Simulation summary

When Ba6Na23B30 (space group #123) (wavelength: 800, thickness: 10) is calculated with DFT-r2SCAN, the plasma energy (minimum over polarisation directions) is 0.18 eV, the ratio of the second-largest to the largest principal plasma energy is 1, the transparency bandwidth above the lowest plasmon energy is 0.00 eV, the reflectance at 800 nm is 89 %, the negative of the ratio of the real to the imaginary part of the permittivity at 800 nm is 5.97 and the color coordinate L* is 67.